1. Ca3Co4Ga2 (space group C2/m), (010)-oriented surface, 4.1 Å film: PBEsol+DMFT maximum long-time d-shell magnetic moment in the paramagnetic phase 1.028 Bohr magnetons, maximum equal-time d-shell moment 1.601 Bohr magnetons, m*/m_band 3.287